DFT results

LiAlPI [P6_3mc], (0001) biaxial strain, ε = -2%
functional: PET-MAD-S 1.6 (machine-learned potential)
volume per atom: 26 A^3/atom

ScPb2TaO6 [Pmm2], uniaxial strain ε = -3% along [100]
functional: r²SCAN
volume per atom: 14 A^3/atom